Within RPBE + transition-state theory with r2SCAN vibrations, Al$_6$Re in Cmcm (0.2 at.% Al-rich) (remark: the same calculation in r2SCAN missed its lab check on diffusion in compounds; a lower path may exist) is found to have a Arrhenius activation energy at 300 °C of the net-transport (not tracer) diffusivity of Al (along a) of 1.76 eV, a log10 of the net-transport (not tracer) diffusivity of Al in cm²/s at 100 °C (along a) of -26.3, a log10 of the net-transport (not tracer) diffusivity of Al in cm²/s at 300 °C (along a) of -18.1 and a log10 of the net-transport (not tracer) diffusivity of Al in cm²/s at 400 °C (along a) of -15.8.
Within PBEsol + transition-state theory with r2SCAN vibrations, Al$_3$Hf in I4/mmm (D0_22 structure, 0.2 at.% excess Hf) (remark: the same calculation in r2SCAN missed its lab check on diffusion in compounds; a lower path may exist) is found to have a Arrhenius activation energy at 300 °C of the net-transport (not tracer) diffusivity of Al (in the basal plane) of 2.46 eV, a log10 of the net-transport (not tracer) diffusivity of Al in cm²/s at 100 °C (in the basal plane) of -34.7, a log10 of the net-transport (not tracer) diffusivity of Al in cm²/s at 300 °C (in the basal plane) of -23.2 and a log10 of the net-transport (not tracer) diffusivity of Al in cm²/s at 400 °C (in the basal plane) of -19.9.